First-principles data

rev-vdW-DF2 predicts that PF3* on N-precovered Mo(110), 4.6 N nm⁻² (slab cell with a surface area of 1.75 nm²) (remark: the search may have missed a lower arrangement of the layer) has a minimum bond length from adsorbed-species phosphorus to surface molybdenum of 2.36 angstrom and a F-P bond length of the adsorbed species of 1.59 angstrom.